1. bare InAs(110), surface In atom (bonded to 3 As, and to Cl of the adsorbate; 0.3 Å below the adsorbate-free surface's top heavy atom) beside the adsorbed product of the step TiCl4 → TiCl3* + Cl*, coverage 0.64 per nm²: PBEsol ΔSCF on r2SCAN+rVV10 geometries (remark: its lab check passed, but had no case like this; its calibration, in a metal, may not carry over; the product may have lower forms) In 3d5/2 binding energy (referenced to the vacuum level of the adsorbate-free surface, calibrated to one measured line) 449.00 eV